First-principles data

With DD-PBE0 on HSE06 geometries, we obtain for the Hf-vacancy pair (Hf_{Al}–V_{O}) in sapphire (Al2O3) (charge -1, spin 1, about C1 symmetry, nucleus: O with 4 Al at 1.82 to 1.97 Å, 3.15 Å from the atom with the most spin) (remark: the ground state is unsure) a ¹⁷O Fermi contact term of -25.5 MHz, an A_dip(¹⁷O) (A∥ = A_iso + 2A_dip) of -3.06 MHz, an electric quadrupole interaction constant eQV_zz/h of O-17 of 2.21 MHz and a ∫(ρ↑ − ρ↓) dV over the atom's Voronoi cell of 0.051 electrons.
With r2SCAN on HSE06 geometries, we obtain for the Mg-Ta pair (Mg_{Hf}–Ta_{Hf}) in hafnium zirconium oxide HfZrO4 (Pc) (polar orthorhombic phase, Hf and Zr in alternate (001) planes, charge -2, spin 1/2, about C1 symmetry, nucleus: O with 1 Ta at 2.01 Å and 2 Zr at 2.07 to 2.15 Å, 2.01 Å from the atom with the most spin) (remark: in a test radical the isotropic part was over 25% off the all-electron value) a ¹⁷O Fermi contact term of 0.52 MHz and an A_dip(¹⁷O) (A∥ = A_iso + 2A_dip) of -2.27 MHz.
Calculations on the In-Cu pair (In_{Hf}–Cu_{i}) in monoclinic HfO2 (charge +1, spin 1/2, about C1 symmetry, nucleus: O with 1 Cu at 1.91 Å and 3 Hf at 2.13 to 2.20 Å, 1.91 Å from the atom with the most spin) with DD-PBE0 on HSE06 geometries yield a ¹⁷O Fermi contact term of -31.5 MHz, an A_dip(¹⁷O) (A∥ = A_iso + 2A_dip) of -16.3 MHz, an electric quadrupole interaction constant eQV_zz/h of O-17 of -3.10 MHz and a ∫(ρ↑ − ρ↓) dV over the atom's Voronoi cell of 0.089 electrons.
With HSE06, we obtain for the Cl-N pair (Cl_{O}–N_{O}) in monoclinic ZrO2 (charge -1, spin 1/2, on the O site with 4 Zr at a mean 2.21 Å and the O site with 3 Zr at a mean 2.09 Å, about C1 symmetry, nucleus: O with 4 Zr at 2.15 to 2.28 Å, 3.75 Å from the atom with the most spin) a ¹⁷O Fermi contact term of -0.68 MHz, an A_dip(¹⁷O) (A∥ = A_iso + 2A_dip) of -2.41 MHz, a ∫(ρ↑ − ρ↓) dV over the atom's Voronoi cell of 0.023 electrons and an atomic p spin population ρ_p (PAW sphere) of 0.008 electrons.
With PBEsol on HSE06 geometries, we obtain for the C-Zr pair (C_{Si}–Zr_{Si}) in α-quartz SiO2 (charge -1, spin 1/2, about C1 symmetry, nucleus: O with 1 C at 1.38 Å and 1 Si at 1.63 Å, 1.38 Å from the atom with the most spin) (remark: a lower, rearranged state exists) a ¹⁷O Fermi contact term of -14.3 MHz, an A_dip(¹⁷O) (A∥ = A_iso + 2A_dip) of -17.1 MHz, an electric quadrupole interaction constant eQV_zz/h of O-17 of -8.02 MHz and a ∫(ρ↑ − ρ↓) dV over the atom's Voronoi cell of 0.098 electrons.
Calculations on the Hf-vacancy pair (Hf_{Ga}–V_{Ga}) in monoclinic Ga2O3 (charge -1, spin 1/2, on the Ga site with 4 O at a mean 1.84 Å and the Ga site with 4 O at a mean 1.84 Å, about Cs symmetry, nucleus: O with 2 Ga at 1.98 to 1.99 Å, with the most spin) with PBEsol on HSE06 geometries (remark: this charge is never the stable one) yield a ¹⁷O Fermi contact term of -23.8 MHz, an A_dip(¹⁷O) (A∥ = A_iso + 2A_dip) of -106 MHz, an electric quadrupole interaction constant eQV_zz/h of O-17 of -10.3 MHz and a ∫(ρ↑ − ρ↓) dV over the atom's Voronoi cell of 0.740 electrons.
Calculations on a Tc dopant on a Mg site (Tc_{Mg}) in magnesium oxide MgO (charge +1, spin 1, about D4h symmetry, nucleus: O with 6 Mg at 2.07 to 2.12 Å, 4.69 Å from the atom with the most spin, mean of 16 alike) with DD-PBE0 on HSE06 geometries yield a ¹⁷O Fermi contact term of -0.20 MHz, an A_dip(¹⁷O) (A∥ = A_iso + 2A_dip) of -0.15 MHz, an electric quadrupole interaction constant eQV_zz/h of O-17 of -0.10 MHz and a ∫(ρ↑ − ρ↓) dV over the atom's Voronoi cell of 0.001 electrons.
Calculations on the B-H pair (B_{Si}–H_{i}) in hafnon (HfSiO4) (charge +1, spin 1/2, about C1 symmetry, nucleus: O with 1 Si at 1.63 Å and 2 Hf at 2.09 to 2.33 Å, 2.87 Å from the atom with the most spin) with DD-PBE0 on HSE06 geometries yield a ¹⁷O Fermi contact term of -3.53 MHz, an A_dip(¹⁷O) (A∥ = A_iso + 2A_dip) of -3.17 MHz and a ∫(ρ↑ − ρ↓) dV over the atom's Voronoi cell of 0.016 electrons.
Calculations on the F-N pair (F_{O}–N_{O}) in rutile GeO2 (P4_2/mnm) (charge +1, spin 1/2, about C2v symmetry, nucleus: O with 3 Ge at 1.89 to 1.90 Å, 2.65 Å from the atom with the most spin, mean of 4 alike) with DD-PBE0 on HSE06 geometries yield a ¹⁷O Fermi contact term of -6.58 MHz, an A_dip(¹⁷O) (A∥ = A_iso + 2A_dip) of -3.93 MHz, an electric quadrupole interaction constant eQV_zz/h of O-17 of 7.90 MHz and a ∫(ρ↑ − ρ↓) dV over the atom's Voronoi cell of 0.020 electrons.
Calculations on the O-vacancy pair (O_{N}–V_{B}) in c-BN (charge +1, spin 3/2, about C3v symmetry, nucleus: O with 3 B at 1.55 Å, part of the defect, 2.81 Å from the atom with the most spin) with DD-PBE0 on HSE06 geometries (remark: a state with opposed spins is lower; not HSE06's ground state) yield a ¹⁷O Fermi contact term of -9.05 MHz, an A_dip(¹⁷O) (A∥ = A_iso + 2A_dip) of -3.25 MHz, an electric quadrupole interaction constant eQV_zz/h of O-17 of 6.29 MHz and a ∫(ρ↑ − ρ↓) dV over the atom's Voronoi cell of 0.059 electrons.
Calculations on the Si-vacancy pair (Si_{La}–V_{O}) in hexagonal La2O3 (P-3m1) (charge 0, spin 1/2, on the O site with 4 La at a mean 2.39 Å, about Cs symmetry, nucleus: O with 4 La at 2.33 to 2.43 Å, 2.43 Å from the atom with the most spin, mean of 2 alike) with PBEsol on HSE06 geometries (remark: this charge is never the stable one) yield a ¹⁷O Fermi contact term of -0.47 MHz, an A_dip(¹⁷O) (A∥ = A_iso + 2A_dip) of -2.89 MHz, an electric quadrupole interaction constant eQV_zz/h of O-17 of 0.86 MHz and a ∫(ρ↑ − ρ↓) dV over the atom's Voronoi cell of 0.068 electrons.
With HSE06, we obtain for Ge on Y's site next to Zr on Y's site in cubic Y2O3 (Ia-3) (charge +1, spin 1/2, on the Y site with 6 O at a mean 2.28 Å and the Y site with 6 O at a mean 2.28 Å, about C1 symmetry, nucleus: O with 1 Ge at 1.90 Å and 3 Y at 2.37 to 2.52 Å, 1.9 Å from the atom with the most spin) (remark: this charge is never the stable one) a ¹⁷O Fermi contact term of -83.8 MHz, an A_dip(¹⁷O) (A∥ = A_iso + 2A_dip) of -19.7 MHz, an electric quadrupole interaction constant eQV_zz/h of O-17 of -4.76 MHz, an electric field gradient asymmetry parameter of 0.32, a ∫(ρ↑ − ρ↓) dV over the atom's Voronoi cell of 0.123 electrons and a PAW-sphere s spin population of the atom of 0.010 electrons.
With r2SCAN on HSE06 geometries, we obtain for the N-Zn pair (N_{O}–Zn_{In}) in cubic In2O3 (charge +1, spin 1/2, on the In site with 6 O at a mean 2.19 Å, about C1 symmetry, nucleus: O with 4 In at 2.14 to 2.24 Å, 2.73 Å from the atom with the most spin) (remark: in a test radical the isotropic part was over 25% off the all-electron value) a ¹⁷O Fermi contact term of -16.9 MHz and an A_dip(¹⁷O) (A∥ = A_iso + 2A_dip) of -6.50 MHz.
With DD-PBE0 on HSE06 geometries, we obtain for a Ni dopant on a Ti site (Ni_{Ti}) in anatase TiO2 (charge +2, spin 1, about C2 symmetry, nucleus: O with 1 Ni at 1.84 Å and 2 Ti at 2.16 to 2.37 Å, with the most spin, mean of 2 alike) (remark: a lower, rearranged state exists) a ¹⁷O Fermi contact term of -25.6 MHz, an A_dip(¹⁷O) (A∥ = A_iso + 2A_dip) of -63.9 MHz, an electric quadrupole interaction constant eQV_zz/h of O-17 of -12.1 MHz and a ∫(ρ↑ − ρ↓) dV over the atom's Voronoi cell of 0.892 electrons.
Calculations on the Ag-Mg pair (Ag_{Zn}–Mg_{Zn}) in zinc oxide ZnO (charge 0, spin 1/2, about C1 symmetry, nucleus: O with 3 Zn at 1.94 to 1.99 Å and 1 Ag at 2.08 Å, 2.08 Å from the atom with the most spin) with DD-PBE0 on HSE06 geometries yield a ¹⁷O Fermi contact term of -23.8 MHz, an A_dip(¹⁷O) (A∥ = A_iso + 2A_dip) of -27.2 MHz, an electric quadrupole interaction constant eQV_zz/h of O-17 of -2.22 MHz and a ∫(ρ↑ − ρ↓) dV over the atom's Voronoi cell of 0.162 electrons.